First-principles data

When a H interstitial defect in bixbyite Y2O3 (charge 0, spin 1/2, about C3 symmetry, nucleus: Y with 6 O at 2.25 to 2.33 Å, 4.43 Å from the atom with the most spin, mean of 3 alike) is calculated with PBEsol on HSE06 geometries (remark: this charge is never the stable one; the isotropic part lacks core polarization), the isotropic ⁸⁹Y hyperfine coupling a is -2.47 MHz and the axial ⁸⁹Y hyperfine coupling b (A∥ = a + 2b) is -0.29 MHz.